First-principles data

α-strontium carbodiimide (011)
functional: DFT-r2SCAN
surface energy γ: 0.4 J/m²

AuTi5N4 (P63/mmc), (10-16) surface
functional: DFT-PBEsol
surface energy γ: 2.1 J/m²

ErBiO3 (R3c), (11-20) surface
functional: DFT-r2SCAN
remark: on (11−20), with the saddle 0.04 eV below the gas
E_a(H2(g) dissociative adsorption, r2SCAN): 0 eV

Sr3OTe2 (Pnma), neutral Sr vacancy
functional: DFT-r2SCAN
total magnetic moment difference (cell with one vacancy minus perfect cell): 0.45 μ_B

Co21Ge2B6 (Fm-3m)
functional: r²SCAN, with faces that a learned potential relaxed and DFT didn't
formation energy of a 5 nm nanoparticle from MLIP-relaxed slabs (no DFT relaxation): 0.100 eV atom⁻¹

ScNbNi2Sn2 (I-42d, No. 122)
functional: DFT-HSE06
calculated direct gap E_g^dir: 0.76 eV
calculated SOC-corrected band gap: 0.76 eV

Y3BBr3 (I4132), (100) surface
functional: DFT-r2SCAN
surface energy γ: 0.6 J/m²

Hf3Ti2Ge3 (0001) (P63/mcm, No. 193)
functional: the study of adsorption in HSE06+D4 (starting from r²SCAN's structures)
hydrogen adsorption energy E_ads at the HSE06-D4 level: -1.77 eV
nitrogen adsorption energy E_ads at the HSE06-D4 level: -3.12 eV
HSE06+D4 adsorption energy difference (H minus N): 1.35 eV

LaZn3Ge (I4mm)
functional: DFT-r2SCAN
cell volume per atom: 19 Å³/atom

La3Sn (211) (Pm-3m, No. 221)
functional: DFT-r2SCAN
surface energy γ: 0.9 J/m²

HgGa4Sb4Te (R3m, No. 160), Li_{i}
functional: a hydrogen-like model (on r²SCAN's band mass)
remark: a hydrogen-like estimate
donor transition level below the conduction band minimum: 0.00 eV
depth ΔE of the deepest defect level from the closer of E_c and E_v: 0.00 eV

NaLaTi2O6 (sodium lanthanum titanate) (R3, No. 146)
functional: DFT-r2SCAN
cell volume per atom: 12 Å³/atom

AgHg2GaTe4 (001) (I-42m, No. 121)
functional: r²SCAN+rVV10
semilocal electron affinity χ = E_vac − E_C: 4.72 eV
semilocal IP: 4.89 eV

Ge3SiO8 (P3221), interstitial Ni
functional: the study of a defect (r²SCAN, against HSE06's band edges)
E_f(defect) at E_F = (E_V + E_C)/2 for the most favorable chemical potentials: 1.22 eV
formation energy of the interstitial with the Fermi level at midgap, referenced to the pure element: 1.11 eV

DyNi4P3 (P4/mmm)
functional: DFT-r2SCAN
remark: 4f moments left out
net magnetization: 0.0 μB/atom

Ba3SrTi4O12 (I4mm, No. 107)
functional: DFT-HSE06
calculated SOC-corrected band gap: 3.32 eV

TiWRe2 (Fm-3m)
functional: DFT-r2SCAN
shear modulus G: 160 GPa
Young's modulus of elasticity: 408 GPa

Y2MgIr2 (Immm, No. 71)
functional: DFT-r2SCAN
shear modulus G: 38 GPa
Young's modulus of elasticity: 102 GPa

ZrSn4O10 (P-1), put: donor, on: cation, density: saturated, kelvin: 300, level: hse06
functional: py-sc-fermi, on HSE06's dopant levels and band edges
log10 of the free electron concentration in cm⁻³ at 300 K: 18.8
log10 of the dissolved donor concentration in cm⁻³: 19.5
distance of the Fermi level below the conduction band edge (E_c − E_F) at 300 K: -0.02 eV

Mg8Hg3ZrS12 (P1, No. 1)
functional: DFT-r2SCAN
net magnetization: 0.0 μB/atom

MgHgZn2S4 (110) (I-42m, No. 121)
functional: r²SCAN+rVV10
surface energy γ: 0.6 J/m²

Ge4Te3Se (010) (P2/c, No. 13)
functional: RPBE
remark: relaxed again to a b axis 7% longer than its try's
H adsorption energy (RPBE): 0.90 eV

KCOF3 (P21/c)
functional: r²SCAN+rVV10
calculated band gap: 7.5 eV

GaSnO(BO3) (Pnma, No. 62)
functional: DFT-r2SCAN
calculated density: 5.17 g cm⁻³
energy above the convex hull of competing phases: -18 meV per atom
E_coh: 5.47 eV atom⁻¹

TaNb (111) (Cmmm, No. 65)
functional: DFT-r2SCAN
workfunction: 4.7 eV

SbAsTeSe2 (01-18) (R3m, No. 160)
functional: r²SCAN+rVV10
surface energy γ: 0.3 J/m²

Re3Fe13 (131) (Amm2, No. 38)
functional: DFT-r2SCAN
surface energy γ: 2.9 J/m²

B31 nickel monosilicide
functional: r²SCAN+rVV10
calculated density: 6.10 g cm⁻³
energy above the convex hull of competing phases: -27 meV per atom
E_coh: 5.35 eV atom⁻¹
DOS at E_F: 0.25 per eV per atom
lab value: density 5.86 g/cm³ (B31 (MnP type))

Sr2Fe2OSe2F2 (I4/mmm, No. 139)
functional: r²SCAN+U
shear modulus G: 40 GPa
Young's modulus of elasticity: 101 GPa

BaSr2Br6 (P-31m)
functional: r²SCAN+rVV10
calculated density: 3.72 g cm⁻³
energy above the convex hull of competing phases: 84 meV per atom
E_coh: 4.05 eV atom⁻¹

Fe5B2 (Cmmm, No. 65), Zn_{i}
functional: DFT-r2SCAN
remark: with one B atom pushed out of its site
voltage for inserting one zinc atom: -2.09 V
relaxation volume Ω_rel of an interstitial zinc atom: 16.9 Å^3

Li5Cu2Ge2 (11-20) (P-3m1, No. 164)
functional: DFT-r2SCAN
remark: on (11−20), O next to Li, H to Ge
DFT-r2SCAN energy of side-by-side H2O dissociation products: -1.94 eV